First-principles data

4H-SiC, C-on-Si antisite defect complexed with a Mg-for-Si substitution, kk configuration on Si sites, total magnetic moment 1 μ_B for q = -1 and 0 μ_B for q = -2 | HSE06 + one-dimensional multiphonon theory (remark: other routes probably dominate; such values missed their lab check badly, and real capture can be far faster) | electron capture cross-section σn at 300 K via direct multiphonon emission, defect charge q = -1 before capture 6.6e-22 cm² | electron capture cross-section σn at 150 K via direct multiphonon emission, defect charge q = -1 before capture 1.1e-22 cm² | electron capture cross-section σn at 450 K via direct multiphonon emission, defect charge q = -1 before capture 2.9e-21 cm² | direct multiphonon electron capture coefficient at 300 K for the defect in charge state -1 1.3e-14 cm³/s | activation energy of the electron capture cross-section near 300 K, charge state -1 0.08 eV